When a neutral Te vacancy (site 1 of 2) in Ba2CuTeO6 (#12) (40-atom supercell) is calculated with r²SCAN, the net spin magnetic moment per cell is 2 μ_B and the maximum local spin moment is 0.658 μ_B.

We ran SOGGA on BaSrPdAg (#216) and found that its DOS within ~0.4 eV of EF is 0.513 states/eV per atom.

We ran EV93 on In2F3 (#12) and found that its harmonic mean of the directional hole effective masses is 0.821 m0.

When Yb2O2Se (#164) is calculated with M11, the strong-absorption onset (α = 10 μm⁻¹) is 9.199 eV, the reflectance (589 nm) is 10.02 %, the refractive index n (λ = 589 nm) is 1.926, the k (589 nm) is 0.000, the refractive index n (λ = 193 nm) is 2.133 and the k (193 nm) is 0.000.

When Te replacing Cl (site 1 of 2) in Zr6NiCl15 (#229) (sublattice concentration 1/30) is calculated with WC (remark: doubtful: it includes the strain energy of another functional's geometry), the substitutional energy is 2.21 eV.

When Br replacing S (site 1 of 3) in wurtzite-stannite Cu2ZnSnS4 (sublattice concentration 1/16) is calculated with SevenNet-0 (machine-learned potential), the substitutional energy is 0.11 eV.

When Bi replacing Zr (site 3 of 3) in Hf3Zr5N8 (#166) (sublattice concentration 1/10) is calculated with SOGGA (remark: doubtful: it includes the strain energy of another functional's geometry), the substitutional energy is 7.33 eV.

When a neutral Co vacancy (next to 4 Al and 4 Hf) in HfCo3Al2 (#164) (36-atom supercell) is calculated with PBEsol+DMFT, the largest screened d-shell local moment in the paramagnetic phase is 0.376 μ_B and the maximum short-time (τ = 0) d-shell moment is 1.421 μ_B.